With ωB97X-D3(BJ), we obtain for the product complex of the gas-phase protolysis Mo((CH3)3CN)2(N(CH3)2)2 + H2O2 → Mo((CH3)3CN)2(N(CH3)2)(OOH) + HN(CH3)2 (singlet) a Mo-N bond length (bond that breaks during the reaction) of 3.70 Å, a bond order (Mayer) of the Mo–N bond broken on going from reactants to products of 0.03, a H-O bond length (bond that breaks during the reaction) of 2.96 Å, a bond order (Mayer) of the H–O bond broken on going from reactants to products of 0.00, a Mo–O distance (bond formed in the reaction) of 1.96 Å and a Mayer bond index of the Mo-O bond that the reaction creates of 1.11.
With ωB97X-D3(BJ), we obtain for the gas-phase protonolysis Mo(N(CH3)2)4 + HI → Mo(N(CH3)2)3I + HN(CH3)2 a r(Mo–N) of the reacting bond in the first reactant of 1.93 Å, a Mayer bond order of the reacting Mo-N bond in the first reactant of 0.96, a q_Hirshfeld(Mo) in the first reactant of 0.64 e, a bond distance d(H–I) (reactant 2, reacting bond) of 1.61 Å and a Mayer bond order in reactant 2 of the H–I bond involved in the reaction of 0.99.
With ωB97X-D3(BJ), we obtain for the product complex of the gas-phase reaction Mo((CH3)3CN)2(N(CH3)2)2 + SiH3OH → Mo((CH3)3CN)2(N(CH3)2)(OSiH3) + HN(CH3)2 (singlet; second reactant: a molecular model of a lone silanol, in its smallest model; surface modeled: silica) a Mo-N bond length (bond that breaks during the reaction) of 2.54 Å, a bond order (Mayer) of the Mo–N bond broken on going from reactants to products of 0.31, a H-O bond length (bond that breaks during the reaction) of 2.14 Å, a bond order (Mayer) of the H–O bond broken on going from reactants to products of 0.00, a Mo–O distance (bond formed in the reaction) of 1.98 Å and a Mayer bond index of the Mo-O bond that the reaction creates of 0.64.